Computed values

Q: What does HSE06-D3//r²SCAN+rVV10 give for aniline adsorbed on Si(100)-(2×1), with one NH2 and one H on each dimer, and every NH2 on the same side of the row (coverage 0.85 per nm², intact) (remark: not checked against measurements)?
A: The E_ads (negative for stable adsorption) is -0.73 eV.

Q: What does rev-vdW-DF2 give for the reaction Ir(acac)(CO)2(g) + 12 O3(g) → Ir(s) + 7 CO2(g) + 3/2 H2(g) + 12 O2(g) + 2 H2O(g) (acac: acetylacetonate) (remark: this method missed its lab check, putting depositions too far uphill)?
A: The reaction energy from total electronic energies is -40.71 eV, the reaction free energy at 200 °C with each gas at 1 bar is -46.99 eV, the reaction free energy at 300 °C with each gas at 1 bar is -48.27 eV and the reaction free energy at 400 °C with each gas at 1 bar is -49.53 eV.